{"compound": "sapphire (Al2O3)", "system": "V_O-N_O, charge 0, spin 1/2, about C1 symmetry, nucleus: O with 4 Al at 1.85 to 1.97 Å, 3.26 Å from the atom with the most spin", "method": "PBEsol on HSE06 geometries", "¹⁷O isotropic hyperfine coupling constant [MHz]": -13.6, "anisotropic ¹⁷O hyperfine coupling constant b (A∥ = a + 2b) [MHz]": -2.86, "¹⁷O quadrupole coupling constant [MHz]": 2.10, "Voronoi spin population of the atom [electrons]": 0.022}